Relaxed structures from a DFT study of SiH3N(CH3)2 adsorbed on Si-terminated Mo3Si(110) precovered with 17.7 Mo per nm²

They can include metastable forms and reference structures, such as a clean host or a free molecule. Learned potentials proposed many of the starting structures, and made any amorphous part.

A slab (C2H9Mo72NSi25), relaxed in rev-vdW-DF2 with the first 32 atoms held:
109
Lattice="11.9807 0 0 -3.9936 11.2955 0 0 0 27.5" pbc="T T F"
Si 5.99 0 6
Si 9.984 1.412 6
Si 1.997 2.824 6
Si 5.99 4.236 6
Si -1.997 5.648 6
Si 1.997 7.06 6
Si 5.99 8.472 6
Si -1.997 9.884 6
Mo 0.499 0.706 6.865
Mo 3.494 0.706 6.865
Mo -0.499 3.53 6.865
Mo 8.486 3.53 6.865
Mo 4.493 6.354 6.865
Mo 7.488 6.354 6.865
Mo 0.499 9.178 6.865
Mo 3.494 9.178 6.865
Mo 7.987 0.706 7.729
Mo 5.99 2.118 7.729
Mo 3.994 3.53 7.729
Mo 1.997 4.942 7.729
Mo 0 6.354 7.729
Mo -1.997 7.766 7.729
Mo 7.987 9.178 7.729
Mo 5.99 10.589 7.729
Mo 1.498 2.118 8.594
Mo 10.483 2.118 8.594
Mo 6.489 4.942 8.594
Mo 9.485 4.942 8.594
Mo 2.496 7.766 8.594
Mo 5.491 7.766 8.594
Mo -1.498 10.589 8.594
Mo 1.498 10.589 8.594
Si 0.008 0.011 9.435
Si 3.983 1.399 9.432
Si 7.995 2.837 9.428
Si -0.008 4.222 9.432
Si 4.002 5.66 9.432
Si 7.978 7.049 9.433
Si 0.01 8.484 9.428
Si 3.986 9.871 9.433
Mo 6.51 0.736 10.318
Mo 9.462 0.674 10.323
Mo 5.47 3.498 10.321
Mo 2.516 3.557 10.323
Mo 1.475 6.323 10.322
Mo -1.475 6.383 10.319
Mo -2.518 9.146 10.324
Mo 6.515 9.213 10.325
Mo 1.992 0.703 11.187
Mo 0 2.112 11.186
Mo 9.983 3.532 11.178
Mo 7.99 4.945 11.185
Mo 5.989 6.351 11.185
Mo 3.992 7.763 11.186
Mo 1.999 9.181 11.185
Mo 0.003 10.589 11.177
Mo 7.512 2.163 12.038
Mo 3.524 4.983 12.049
Mo -0.464 7.804 12.038
Mo 4.463 2.062 12.058
Mo 0.458 4.895 12.057
Mo 8.458 7.725 12.058
Mo 4.465 10.548 12.058
Mo 7.522 10.639 12.08
Si 10.005 1.431 12.843
Si 1.987 2.809 12.837
Si -1.984 9.911 12.844
Si 6.002 4.245 12.86
Si 9.983 5.632 12.863
Si 2.002 7.074 12.86
Si 5.977 8.45 12.859
Si 1.984 11.288 12.863
Mo 3.46 0.675 13.942
Mo -0.518 3.489 13.941
Mo 8.525 3.57 13.899
Mo 7.459 6.308 13.905
Mo 4.521 6.395 13.905
Mo 3.46 9.136 13.906
Mo 0.523 9.228 13.9
Mo 0.538 0.765 14.005
Mo 7.987 0.726 14.457
Mo 6.002 2.118 14.473
Mo 3.996 3.531 14.469
Mo 1.997 4.939 14.468
Mo 0.001 6.367 14.474
Mo -1.98 7.764 14.457
Mo 7.966 9.172 14.479
Mo 5.988 10.559 14.48
Mo 10.31 1.843 15.39
Mo 1.728 2.425 15.446
Mo 6.394 4.766 15.367
Mo 9.582 5.101 15.365
Mo 2.367 7.612 15.367
Mo 5.592 7.908 15.377
Mo -1.711 10.332 15.391
Mo 1.62 10.735 15.363
Si 0.3 0.446 16.727
H 10.89 1.551 17.063
H -2.222 10.766 17.057
N 1.344 1.886 17.505
H 3.191 0.835 17.713
H -0.228 3.318 17.706
H 7.727 10.965 17.883
C 2.549 1.511 18.286
C 0.615 2.92 18.282
H 3.122 2.42 18.527
H 1.301 3.748 18.518
H 2.252 1.013 19.227
H 0.234 2.488 19.226

A slab (C2H9Mo72NSi25), relaxed in rev-vdW-DF2 with the first 32 atoms held:
109
Lattice="11.9807 0 0 -3.9936 11.2955 0 0 0 27.5" pbc="T T F"
Si 5.99 0 6
Si 9.984 1.412 6
Si 1.997 2.824 6
Si 5.99 4.236 6
Si -1.997 5.648 6
Si 1.997 7.06 6
Si 5.99 8.472 6
Si -1.997 9.884 6
Mo 0.499 0.706 6.865
Mo 3.494 0.706 6.865
Mo -0.499 3.53 6.865
Mo 8.486 3.53 6.865
Mo 4.493 6.354 6.865
Mo 7.488 6.354 6.865
Mo 0.499 9.178 6.865
Mo 3.494 9.178 6.865
Mo 7.987 0.706 7.729
Mo 5.99 2.118 7.729
Mo 3.994 3.53 7.729
Mo 1.997 4.942 7.729
Mo 0 6.354 7.729
Mo -1.997 7.766 7.729
Mo 7.987 9.178 7.729
Mo 5.99 10.589 7.729
Mo 1.498 2.118 8.594
Mo 10.483 2.118 8.594
Mo 6.489 4.942 8.594
Mo 9.485 4.942 8.594
Mo 2.496 7.766 8.594
Mo 5.491 7.766 8.594
Mo -1.498 10.589 8.594
Mo 1.498 10.589 8.594
Si 0.009 0.014 9.432
Si 3.985 1.401 9.43
Si 7.997 2.838 9.432
Si -0.009 4.223 9.434
Si 4.002 5.661 9.433
Si 7.98 7.047 9.432
Si 0.008 8.483 9.432
Si 3.986 9.872 9.433
Mo 6.511 0.737 10.32
Mo 9.465 0.678 10.326
Mo 5.472 3.501 10.321
Mo 2.518 3.564 10.323
Mo 1.473 6.325 10.324
Mo -1.473 6.383 10.324
Mo -2.52 9.146 10.325
Mo 6.512 9.207 10.321
Mo 2.001 0.707 11.181
Mo -0.001 2.12 11.19
Mo 9.981 3.528 11.186
Mo 7.989 4.944 11.189
Mo 5.992 6.353 11.186
Mo 3.994 7.768 11.188
Mo 1.999 9.181 11.186
Mo 0.003 10.591 11.179
Mo 4.469 2.075 12.049
Mo 7.515 10.636 12.049
Mo 7.515 2.16 12.052
Mo 0.471 4.897 12.059
Mo 3.526 4.994 12.056
Mo 8.455 7.715 12.058
Mo -0.471 7.813 12.055
Mo 4.467 10.546 12.054
Si 1.99 2.814 12.84
Si -1.988 9.901 12.849
Si 10.001 1.435 12.878
Si 5.992 4.248 12.862
Si 9.982 5.631 12.864
Si 2 7.082 12.858
Si 5.992 8.456 12.852
Si 1.99 11.288 12.862
Mo 0.532 0.741 13.896
Mo 3.479 0.655 13.904
Mo -0.524 3.482 13.927
Mo 8.527 3.562 13.91
Mo 7.461 6.298 13.925
Mo 4.533 6.41 13.919
Mo 3.456 9.141 13.918
Mo 0.513 9.237 13.924
Mo 7.985 0.719 14.471
Mo 5.996 2.128 14.472
Mo 3.965 3.522 14.473
Mo 1.997 4.987 14.469
Mo -0.014 6.358 14.477
Mo -2.002 7.762 14.475
Mo 8.003 9.184 14.478
Mo 5.985 10.577 14.458
Mo 10.326 1.95 15.43
Mo 1.719 2.246 15.391
Mo 6.375 4.744 15.364
Mo 9.612 5.082 15.377
Mo 2.366 7.599 15.369
Mo 5.599 7.984 15.359
Mo -1.649 10.434 15.438
Mo 1.628 10.758 15.38
H 10.741 0.297 16.682
H 1.055 2.426 17.084
H -1.45 10.594 17.273
Si 1.771 0.828 17.449
H 10.912 1.918 17.62
C 10.971 0.794 17.706
N 0.248 0.377 18.224
H 10.137 0.479 18.352
H 7.884 9.584 18.509
H 2.706 1.179 18.566
C 8.182 10.487 19.075
H -2.808 10.301 19.512
H 7.466 10.637 19.9
